[PBEsol (partly with r2SCAN force constants) + T-matrix and Boltzmann transport] 4H-SiC, Sc_C, polytype 4H, h site, charge q = +1, relaxed off-site into a configuration resembling Sc_i–V_C, free-carrier scattering omitted, defect density 1e20/cm³ (remark: the same calculation in r2SCAN missed its lab check on dopants that give free carriers; the defect's scattering is probably a little low; from a small supercell, whose images affect the defect strongly): mean phonon-defect scattering rate (2 THz) = 0.55 ns⁻¹, mean phonon-defect scattering rate (3 THz) = 3.4 ns⁻¹, mean phonon-defect scattering rate (4 THz) = 15 ns⁻¹, mean phonon-defect scattering rate (6 THz) = 210 ns⁻¹, mean phonon-defect scattering rate (8 THz) = 220 ns⁻¹, mean phonon-defect scattering rate (12 THz) = 220 ns⁻¹